Calculated properties

Compound; System; Theory; Remark; Result
gaseous Ir(hfac)(CO)2; name: dicarbonyl(hexafluoroacetylacetonato)iridium; G0W0@ωB97X-D3(BJ)//ωB97X-D3(BJ); not checked against measurements; "EB of occupied level 7 (numbered from the HOMO, degenerate levels grouped) 13.1 eV; EB of occupied level 8 (numbered from the HOMO, degenerate levels grouped) 14.8 eV; EB of occupied level 9 (numbered from the HOMO, degenerate levels grouped) 15.2 eV; EB of occupied level 10 (numbered from the HOMO, degenerate levels grouped) 15.3 eV; EB of occupied level 11 (numbered from the HOMO, degenerate levels grouped) 15.7 eV; EB of occupied level 12 (numbered from the HOMO, degenerate levels grouped) 16.1 eV"
gaseous Rh(MeCp)2; name: bis(methylcyclopentadienyl)rhodium; G0W0@ωB97X-D3(BJ)//ωB97X-D3(BJ); not checked against measurements; "EB of occupied level 7 (numbered from the HOMO, degenerate levels grouped) 8.4 eV; EB of occupied level 8 (numbered from the HOMO, degenerate levels grouped) 8.4 eV; EB of occupied level 9 (numbered from the HOMO, degenerate levels grouped) 9.6 eV; EB of occupied level 10 (numbered from the HOMO, degenerate levels grouped) 9.9 eV; EB of occupied level 11 (numbered from the HOMO, degenerate levels grouped) 10.6 eV; EB of occupied level 12 (numbered from the HOMO, degenerate levels grouped) 12.0 eV"
gaseous GeCp(OH); name: (cyclopentadienyl)(hydroxo)germanium; G0W0@ωB97X-D3(BJ)//ωB97X-D3(BJ); -; "EB of occupied level 7 (numbered from the HOMO, degenerate levels grouped) 13.6 eV; EB of occupied level 8 (numbered from the HOMO, degenerate levels grouped) 14.7 eV; EB of occupied level 9 (numbered from the HOMO, degenerate levels grouped) 17.3 eV; EB of occupied level 10 (numbered from the HOMO, degenerate levels grouped) 18.0 eV"
gaseous RuCpMe(CO)2; name: dicarbonyl(cyclopentadienyl)(methyl)ruthenium; G0W0@ωB97X-D3(BJ)//ωB97X-D3(BJ); not checked against measurements; "EB of occupied level 7 (numbered from the HOMO, degenerate levels grouped) 13.2 eV; EB of occupied level 8 (numbered from the HOMO, degenerate levels grouped) 13.7 eV; EB of occupied level 9 (numbered from the HOMO, degenerate levels grouped) 14.2 eV; EB of occupied level 10 (numbered from the HOMO, degenerate levels grouped) 14.5 eV; EB of occupied level 11 (numbered from the HOMO, degenerate levels grouped) 15.2 eV; EB of occupied level 12 (numbered from the HOMO, degenerate levels grouped) 15.5 eV"
gaseous LaOBr; name: bromooxolanthanum; G0W0@ωB97X-D3(BJ)//ωB97X-D3(BJ); not checked against measurements; "EB of occupied level 7 (numbered from the HOMO, degenerate levels grouped) 21.5 eV; EB of occupied level 8 (numbered from the HOMO, degenerate levels grouped) 22.2 eV; EB of occupied level 9 (numbered from the HOMO, degenerate levels grouped) 25.9 eV; EB of occupied level 10 (numbered from the HOMO, degenerate levels grouped) 28.6 eV"
gaseous GeMe3(NiPr2); name: (diisopropylamino)trimethylgermane; G0W0@ωB97X-D3(BJ)//ωB97X-D3(BJ); -; "EB of occupied level 7 (numbered from the HOMO, degenerate levels grouped) 13.4 eV; EB of occupied level 8 (numbered from the HOMO, degenerate levels grouped) 13.7 eV; EB of occupied level 9 (numbered from the HOMO, degenerate levels grouped) 14.1 eV; EB of occupied level 10 (numbered from the HOMO, degenerate levels grouped) 14.3 eV; EB of occupied level 11 (numbered from the HOMO, degenerate levels grouped) 14.7 eV; EB of occupied level 12 (numbered from the HOMO, degenerate levels grouped) 15.2 eV"
gaseous TaCl4(NHtBu); name: (tert-butylamido)tetrachlorotantalum; G0W0@ωB97X-D3(BJ)//ωB97X-D3(BJ); not checked against measurements; "EB of occupied level 7 (numbered from the HOMO, degenerate levels grouped) 12.9 eV; EB of occupied level 8 (numbered from the HOMO, degenerate levels grouped) 12.9 eV; EB of occupied level 9 (numbered from the HOMO, degenerate levels grouped) 13.3 eV; EB of occupied level 10 (numbered from the HOMO, degenerate levels grouped) 13.5 eV; EB of occupied level 11 (numbered from the HOMO, degenerate levels grouped) 13.5 eV; EB of occupied level 12 (numbered from the HOMO, degenerate levels grouped) 13.7 eV"
gaseous RhF2(OH); name: difluoro(hydroxo)rhodium; G0W0@ωB97X-D3(BJ)//ωB97X-D3(BJ); not checked against measurements; "EB of occupied level 7 (numbered from the HOMO, degenerate levels grouped) 12.3 eV; EB of occupied level 8 (numbered from the HOMO, degenerate levels grouped) 13.6 eV; EB of occupied level 9 (numbered from the HOMO, degenerate levels grouped) 14.3 eV; EB of occupied level 10 (numbered from the HOMO, degenerate levels grouped) 14.4 eV; EB of occupied level 11 (numbered from the HOMO, degenerate levels grouped) 14.9 eV; EB of occupied level 12 (numbered from the HOMO, degenerate levels grouped) 14.9 eV"